Calculated properties

Ga6RuNiBa2 [R-3m]
functional: DFT (r2SCAN)
L*: 75
a* (CIELAB colour): 1
CIE b*: -6
CIE 1976 a,b chroma: 6

RuTiHf2 [P4/mmm]
functional: DFT (r2SCAN)
L*: 75
a* (CIELAB colour): 2
CIE b*: 6
CIE 1976 a,b chroma: 7

Zn4Au8Ca [I4/mmm]
functional: DFT (r2SCAN)
L*: 91
a* (CIELAB colour): -1
CIE b*: 4
CIE 1976 a,b chroma: 4

Al2Ni3 [P63/mmc]
functional: DFT (r2SCAN)
L*: 84
a* (CIELAB colour): 2
CIE b*: 7
CIE 1976 a,b chroma: 7

ordered YHf0.5Zr0.5P2 [P2/m]
functional: DFT (r2SCAN)
L*: 64
a* (CIELAB colour): -1
CIE b*: -7
CIE 1976 a,b chroma: 8

Ga4YLa3 [P4/mmm]
functional: DFT (r2SCAN)
L*: 83
a* (CIELAB colour): -2
CIE b*: 0.00
CIE 1976 a,b chroma: 2

AuPd2Hf [P4/mmm]
functional: DFT (r2SCAN)
L*: 73
a* (CIELAB colour): 3
CIE b*: -2
CIE 1976 a,b chroma: 3

AlAu6Sr2Si [R-3m]
functional: DFT (r2SCAN)
L*: 82
a* (CIELAB colour): 0.00
CIE b*: 10
CIE 1976 a,b chroma: 10

Al4NiCo2 [R-3m]
functional: DFT (r2SCAN)
L*: 76
a* (CIELAB colour): 0.00
CIE b*: 11
CIE 1976 a,b chroma: 11

In4Rh2YSr [Amm2]
functional: DFT (r2SCAN)
L*: 75
a* (CIELAB colour): 5
CIE b*: -1
CIE 1976 a,b chroma: 5

Y6Sb3TeSe2 [C2/m]
functional: r2SCAN+rVV10
L*: 60
a* (CIELAB colour): -3
CIE b*: -6
CIE 1976 a,b chroma: 7

Al2Au5La [Immm]
functional: DFT (r2SCAN)
L*: 85
a* (CIELAB colour): 0.00
CIE b*: 10
CIE 1976 a,b chroma: 10